Simulation summary

DFT (r2SCAN) gives Pt6NbAl8 in Cm (middle pair) a shortest distance between the two Nb atoms of 4.127 Å.

DFT (r2SCAN) gives tetragonal Hf<sub>7</sub>NbRh<sub>2</sub>Zn<sub>2</sub> in I4/mmm (well-separated dopants) a shortest distance between the two Nb atoms of 5.716 Å.

hybrid DFT (HSE06) gives triclinic NbGa<sub>5</sub>Se<sub>9</sub> in P1 (near configuration) a shortest distance between the two Nb atoms of 2.618 Å.